When RaSiO3 (No. 19) is calculated with hybrid DFT (HSE06), the calculated band gap is 5.76 eV. We ran hybrid DFT (HSE06) on GaTiSbO6 (No. 102) and found that its calculated band gap is 3.43 eV. When Na2Pd(SeO4)2 (P-1) is calculated with hybrid DFT (HSE06), the calculated band gap is 3.78 eV. We ran hybrid DFT (HSE06) on BiCo(PO4)2 (P-3m1) and found that its calculated band gap is 2.24 eV. When PdCr2Se4 (No. 227) is calculated with hybrid DFT (HSE06), the calculated band gap is 0.00 eV. When Eu4CmS5 (I4/mmm) is calculated with hybrid DFT (HSE06), the calculated band gap is 0.00 eV. When La2Ag6In (No. 164) is calculated with DFT (r2SCAN), the calculated band gap is 0.00 eV. When K6MgBr8 (No. 225) is calculated with hybrid DFT (HSE06), the calculated band gap is 5.46 eV. When Rb3LaPm2Te6 (C2/m) is calculated with hybrid DFT (HSE06) (remark: 4f levels left out), the calculated band gap is 2.02 eV. When Na3Ca2YbBiSb2 (No. 38) is calculated with hybrid DFT (HSE06), the calculated band gap is 1.10 eV. When RuS (ruthenium monosulfide) (No. 129) is calculated with hybrid DFT (HSE06), the calculated band gap is 0.00 eV. When C12H9ClN4Pt (No. 15) is calculated with hybrid DFT (HSE06), the calculated band gap is 3.52 eV. When NiOBr (No. 129) is calculated with hybrid DFT (HSE06), the calculated band gap is 0.00 eV. We ran hybrid DFT (HSE06) on Zn2PdF6 (P-31m) and found that its calculated band gap is 4.14 eV. When C16H20NiO10 (No. 2) is calculated with r2SCAN+rVV10, the calculated band gap is 2.86 eV. When La2OI3 (No. 12) is calculated with r2SCAN+rVV10, the calculated band gap is 0.79 eV.